DFT results

With HSE06, we obtain for Ti on Hf's site next to interstitial O in monoclinic HfO2 in P21/c (charge -1, spin 1/2, about C1 symmetry, nucleus: Hf with 8 O at 2.05 to 2.33 Å, 2.12 Å from the atom with the most spin) (remark: this charge is never the stable one; the isotropic part lacks core polarization) an isotropic ¹⁷⁷Hf hyperfine coupling a of -26.4 MHz and an axial ¹⁷⁷Hf hyperfine coupling b (A∥ = a + 2b) of -0.60 MHz.
With HSE06, we obtain for magnesium at the hafnium position complexed with hydrogen at an interstitial site in ordered Hf0.5Zr0.5O2 in Pc (polar orthorhombic phase, Hf and Zr in alternate (001) planes, charge 0, spin 1/2, about C1 symmetry, nucleus: Hf with 7 O at 2.02 to 2.27 Å, 2.27 Å from the atom with the most spin) (remark: this charge is never the stable one; the isotropic part lacks core polarization) an isotropic ¹⁷⁷Hf hyperfine coupling a of -15.0 MHz and an axial ¹⁷⁷Hf hyperfine coupling b (A∥ = a + 2b) of -0.62 MHz.